Simulation summary

hydroxylated m-ZrO2(-111) (per nm²: 2.3 terminal OH, 2.3 μ-OH, 2.3 H2O), band of the torsion of OH2 bonded to Zr (3 modes per cell), supercell cross-section 1.3 nm² / rev-vdW-DF2 (remark: not checked against measurements) / infrared intensity (per cell, field normal to the surface): 29 km/mol
c-CH2CH2CH2CH2CH2/Rh(111) / RPBE//rev-vdW-DF2 (remark: the same calculation in rev-vdW-DF2 missed its lab check) / adsorption energy (negative if bound): 0.34 eV / formation energy (against CH4(g) and H2(g)): 4.44 eV
the aqueous cleavage of the Si-N bond of Si(OH)2-NH in the ring Si(OH)2NH(SiH2NH)2 (a cluster model of silicon nitride) by HF, 3 further explicit waters, etchant at 1 mol/L, associative path / LC-ωPBE-D3(BJ)/SMD//B3LYP-D4 (remark: this method missed its lab check; the change with temperature is unreliable; ωB97M-V's Si-N barriers are far below those from measured etch rates) / log10 of the Eyring rate per bond in s⁻¹ (80 °C, 1 mol/L of etchant): 5.3
EtCpH adsorbed on Al-terminated RuAl(100), EtCpH: 1-ethylcyclopentadiene / rev-vdW-DF2 / shortest bond from adsorbate C to surface Al: 2.13 Å / longest C-C bond length within the adsorbate: 1.56 Å